At the r2SCAN+rVV10//rev-vdW-DF2 level, cyclo[CH$_2$CHCHCHCHCH]* → C$_6$H$_6$* + H* on Co(0001) (remark: not checked against measurements) shows a reaction energy (each species adsorbed separately) of -0.58 eV.
According to transition-state theory on optB88-vdW//r2SCAN+rVV10, (cyclopentadienyl)tris(dimethylamido)hafnium adsorbed on a full inhibitor layer of acetic acid (bound by AcOH → C2H3O2* + ½ H2; 6.7 per nm²) on bare (111) face of copper (A = 1.48 nm² per cell) (remark: not checked against measurements; with estimated vibrations) has a log10 of the rate constant of molecular desorption in s⁻¹ (150 °C) of 11.3 and a log10 of the rate constant of molecular desorption in s⁻¹ (250 °C) of 12.8.
At the LAK on r2SCAN geometries level, a Ga atom (neighbours O at 1.81, 1.86 and 1.89 Å; nearest metal Zn at 2.54 Å; 2.2 Å from the defect) with the most spin in its sphere at an O vacancy holding one H (charge 0; as H on metal; the missing O was bonded to 1 Ga and 3 Zn; nearest metals Zn at 1.7 Å, Zn at 2.0 Å, Ga at 2.2 Å, Zn at 2.7 Å and Ga at 3.3 Å) in amorphous GaZnO_x (Ga/Zn = 1/1) (remark: a learned potential made the glass; this form is never the stable one in HSE06) shows a net s spin on the atom (in its PAW sphere) of 0.079 electrons, a net p spin on the atom (in its PAW sphere) of 0.090 electrons and a net d spin on the atom (in its PAW sphere) of 0.020 electrons.
At the r2SCAN-D4/SMD//B3LYP-D4 level, the oxidation of the Si–H bond in Si(OH)$_2$F-H by peracetic acid in aqueous solution (1 M etchant, +3 explicit H2O, multi-step oxidation) (remark: this method missed its lab check) shows a Gibbs energy of the reactant complex relative to the separated reactants (25 °C) of 8.5 kJ/mol, a Gibbs energy of the first transition state relative to the separated reactants (Si-O forms and H transfer, 25 °C) of 33.0 kJ/mol, a Gibbs energy of the intermediate relative to the separated reactants (adduct, 25 °C) of 30.3 kJ/mol, a Gibbs energy of the second transition state relative to the separated reactants (H-O forms, Si-H breaks and O-O breaks, 25 °C) of 38.2 kJ/mol and a Gibbs energy of the product complex relative to the separated reactants (25 °C) of -435.7 kJ/mol.
According to DFT-r2SCAN, a free-standing 1.15 nm thick (111) film of Nb in Im-3m (12 atomic layers) (remark: not checked against measurements; magnetic here, unlike the bulk, perhaps spuriously) has an excess energy over the bulk crystal (0 K) of 0.488 eV/atom and an excess energy per nominal surface area (0 K) of 2.46 J/m².
At the DFT-r2SCAN level, TaAl$_3$ (tantalum trialuminide) in I4/mmm (D022 structure, in tension along [001], other stresses relaxed) shows a transverse strain (along [100], at 15% tensile strain) of -1.3 %.
According to ωB97M-V//r2SCAN+rVV10, WF6 adsorbed on dried amorphous SiO2, with strained, exposed Si and 1.4 free OH per nm² (coverage 0.69 per nm², reacted: split into WF5 (on O) and F (on Si), 1 W-F bond opened) (remark: the same calculation in r2SCAN+rVV10 missed its lab check; one small patch, and a learned potential made the glass; the surface is metastable, as it has a lower form; other products may be lower) has a reactive adsorption energy from the gas (negative if exothermic) of -3.52 eV.
At the ωB97M-V//ωB97X-D3(BJ) level, gaseous c-C2H4O (name: ethylene oxide) shows a vertical ionization energy of 10.62 eV and an adiabatic ionization energy of 10.41 eV.
According to PBE0-D3(BJ) on r2SCAN+rVV10 geometries, the reaction Si-N + H2O → Si-OH + H-N of one molecule with one Si-N bond in hydrogenated amorphous silicon carbonitride (SiCN:H) with 39% H (modelled as Si36N22C28H54) (at one 1.72 Å bond picked as typical, with the attacked Si bonded to 4 N, and the leaving N to 3 Si at angles of 120° and 127° to the bond) (remark: the same calculation in r2SCAN+rVV10 missed its lab check on reaction energies; the glass is a bond-switching model; other bonds change too; the attacked bond doesn't fully break) has a reaction energy (from the free gas and the empty glass, negative if favourable) of 0.99 eV.
At the ωB97M-V//ωB97X-D3(BJ) level, gaseous SnH2(NEt2) (name: (diethylamido)dihydridotin) (remark: not checked against measurements) shows an adiabatic ionization energy of 6.48 eV.
According to r2SCAN on PBEsol geometries, Ru randomly substituted for Si in RuSi (ruthenium monosilicide) in Pm-3m (2.8 defects per 100 lattice sites, i.e. 6% of the Si sublattice) has a density of states at the Fermi level of 0.19 states/(eV atom).
At the scalar-relativistic ωB97M-V level, an isolated pair of neutral Sr and Xe atoms (lowest electronic state found, relative to the separate atoms) (remark: not checked against measurements) shows an interaction energy (1.4 Å apart) of 72.01 eV, an interaction energy (1.5 Å apart) of 53.34 eV, an interaction energy (1.6 Å apart) of 38.90 eV, an interaction energy (1.8 Å apart) of 20.95 eV, an interaction energy (2 Å apart) of 11.40 eV and an interaction energy (2.2 Å apart) of 6.228 eV.